HISS+SOC predicts that the IrAsTe (001) surface (P2_1/c) (12.4 Å film) (remark: doubtful: it includes the strain energy of another functional's geometry) has a surface energy γ of 1.11 J/m2.

PET-OMat-S (machine-learned potential) gives the V2Mo3Cr4 (10-10) surface (P-3m1) (3.6 Å film) a surface energy γ of 2.90 J/m2.

PET-OMAD-S (machine-learned potential) predicts that the Ba6Mg5Ag (010) surface (Cmmm) (9.0 Å film) has a surface energy γ of 0.35 J/m2.

HISS gives the VPd3 (0001) surface (P6_3/mmc) (8.8 Å film) (remark: doubtful: it includes the strain energy of another functional's geometry) a surface energy γ of 1.10 J/m2.

HSE06 gives the Sc3Zr (11-20) surface (P-6m2) (9.8 Å film) (remark: doubtful: it includes the strain energy of another functional's geometry) a surface energy γ of 1.36 J/m2.

WC gives the (100) surface of Cs2TlSb (Imm2) (9.2 Å film) a surface energy γ of 0.29 J/m2.

HSE06 predicts that the LaAgCu (100) surface (C2/m) (8.1 Å film) (remark: doubtful: it includes the strain energy of another functional's geometry) has a surface energy γ of 1.11 J/m2.

PBEsol gives the (11-20) surface of Ir3Co4 (R3m) (6.6 Å film) a surface energy γ of 2.93 J/m2.

HSE06 gives the (001) facet of baryte (BaSO4) (7.1 Å film) a surface energy γ of 0.33 J/m2.

PBEsol predicts that the SrFeCoSi2 (100) surface (I-4m2) (11.9 Å film) has a surface energy γ of 1.84 J/m2.

PBEsol gives the Rb2CuTaS4 (100) surface (Fddd) (5.5 Å film) a surface energy γ of 0.99 J/m2.

HSE12s gives the RuAl8 (101) surface (I4/mmm) (14.2 Å film) (remark: doubtful: it includes the strain energy of another functional's geometry) a surface energy γ of 1.16 J/m2.

PBEsol gives the Pb2HgF6 (100) surface (Immm) (8.2 Å film) a surface energy γ of 0.24 J/m2.

r²SCAN predicts that the La6ZnIn (100) surface (I4/mmm) (7.9 Å film) has a surface energy γ of 0.69 J/m2.

CHGNet 0.3.0 (machine-learned potential) gives the RbCaCl3 (100) surface (I4/mcm) (14.7 Å film) a surface energy γ of 0.20 J/m2.

MACE-MPA-0 (machine-learned potential) gives the (100) surface of La3Al2Sn2 (Immm) (4.4 Å film) a surface energy γ of 0.84 J/m2.